Simulation summary

formula, system, functional, remark, net s spin on the atom (in its PAW sphere) [electrons], net p spin on the atom (in its PAW sphere) [electrons], net d spin on the atom (in its PAW sphere) [electrons]
amorphous InGaZnO4, "In atom (neighbours O at 2.05, 2.08, 2.12, 2.13 and 2.45 Å; nearest metal Ga at 3.03 Å; 4.11 Å from the defect) at an O vacancy (charge +1; the missing O was bonded to 1 In and 3 Zn; nearest metals Zn at 2.0 Å, In at 2.1 Å, Zn at 2.2 Å, Zn at 2.5 Å and Zn at 3.4 Å)", HSE06 on r2SCAN geometries, a learned potential made the glass; it may ionize in a larger cell; this form is never the stable one in HSE06, 0.004, 0.001, 0.000